Q: What does r2SCAN give for the Al_Cu–Ru_Cu defect pair in cubic Cu in #225 (108-site supercell, 3.55 Å apart, on lattice sites 3.57 Å apart, sharing 4 host neighbours)?
A: The change in the relaxation volume on pairing is 0.2 Å³, the largest displacement of a host atom is 0.04 Å, the Bader charge of Al is 1.76 e, the shortest Al-Cu distance is 2.53 Å, the displacement of Al off the lattice site is 0.02 Å and the Bader charge of Ru is -0.25 e.